First-principles data

According to HSE06, TaVC2 (tantalum vanadium carbide) (space group Pmmn, orthorhombic) (remark: doubtful: it includes the strain energy of another functional's geometry) has an enthalpy of formation of -0.6 eV atom⁻¹.
At the PET-OMAD-S (machine-learned potential) level, TaGe2 (tantalum germanide) (space group Fddd, orthorhombic) shows an enthalpy of formation of -0.3 eV atom⁻¹.
According to PBEsol, LaAuZnAl2 (space group I-4m2) has an enthalpy of formation of -0.6 eV atom⁻¹.
At the LDA level, Pd7Sb (palladium antimonide) (space group Fm-3m, cubic) shows an enthalpy of formation of -0.2 eV atom⁻¹.